DFT results

monoclinic HfO2, (C_O + Ti_Hf) complex, charge -1, spin 1/2, on the O site with 4 Hf at a mean 2.20 Å, about C1 symmetry, nucleus: Hf with 6 O at 2.03 to 2.28 Å and 1 C at 2.25 Å, 2.25 Å from the atom with the most spin by r²SCAN on HSE06 geometries (remark: hardly checked against measurements for such a metal; this charge is never the stable one; the isotropic part lacks core polarization) -> isotropic hyperfine coupling constant of ¹⁷⁷Hf 25.4 MHz, ¹⁷⁷Hf anisotropic hyperfine parameter b (A∥ = a + 2b) 4.28 MHz